DFT results

PBE+U run on FeBe₂BaO₄ in P-62c finished: lattice parameter a = 4.995 Å, unit-cell parameter c = 9.263 Å
PET-OMat-S (machine-learned potential) run on WZrSiN in R3m finished: bulk elastic modulus = 167 GPa
GGA-PBEsol run on B2 ZnAu, at 8 GPa finished: lattice parameter a = 3.078 Å, calculated density = 14.94 g/cm^3, mean NN distance = 2.666 Å, shortest Zn nearest-neighbour distance = 2.666 Å, longest Zn bond length in the first coordination shell = 2.666 Å, relative volume change = -4.816 % [experiment: ZnAu (B2 (CsCl type), Pm-3m) at ambient pressure: a = 3.146 Å]
GGA-PBEsol run on fcc Nb finished: density of states N(E) averaged over approximately EF ± 0.2 eV = 1.470 states/eV per atom, avg. Fermi velocity vF = 5.226 10⁵ m/s
MACE-MPA-0 (machine-learned potential) run on ReVS₃Se in P3m1 (remark: doubtful: it includes the strain energy of another functional's geometry) finished: formation energy = -0.50 eV atom⁻¹
GGA-PBE run on InPS4 in I-4, +2% biaxial strain in the (001) plane, other dimensions held finished: strain energy per atom = 1.697 meV per atom, ⟨σ∥⟩ (tension positive) = 0.578 GPa
r2SCAN meta-GGA run on CuLaSrO₄ in I4mm, -3% isotropic strain within the (001) plane finished: lattice parameter a = 3.729 Å, unit-cell parameter c = 12.91 Å, calculated density = 6.551 g/cm^3, mean NN distance = 2.125 Å, shortest La nearest-neighbour distance = 2.377 Å, longest La bond length in the first coordination shell = 2.656 Å
SevenNet-l3i5 (machine-learned potential) run on Fe₃VN in Pm-3m finished: G_Hill = 53.77 GPa, polycrystalline Young's modulus (Hill) = 144.2 GPa, elastic stiffness constant C11 = 223.6 GPa, elastic stiffness constant C12 = 115.2 GPa, elastic stiffness constant C44 = 53.46 GPa, Poisson's ratio (Voigt–Reuss–Hill average) = 0.341
PW91 run on CsCl-type RuSi in Pm-3m (remark: without LO-TO splitting) finished: top zone-centre optical mode = 210 1/cm
GGA-PBEsol run on MnCoNa₂O₄ in I-4m2 finished: largest local spin magnetic moment μ_spin = 3.244 Bohr magnetons
PBE+D3(BJ) run on ZrSSe in P3m1 finished: theoretical minimum direct band gap = 1.207 eV
GGA-PBE run on MoW₂Ta₂ in I4mm, +3% isotropic strain within the (001) plane (remark: doubtful: the differences between the cells may be largely numerical noise or rounding) finished: density of states N(E) averaged over approximately EF ± 0.2 eV = 0.573 states/eV per atom